Calculated properties

monoclinic LaSeS (Cm) by DFT-PBEsol => electron band mass 0.55 m₀
Rb2In2As2O (C2/m) by DFT-r2SCAN => electron band mass 0.17 m₀
hexagonal CdLaKF6 (P-6) by DFT-PBEsol => electron band mass 0.63 m₀
orthorhombic Na3Sr2CaSb2Bi (Amm2) by DFT-r2SCAN => electron band mass 0.21 m₀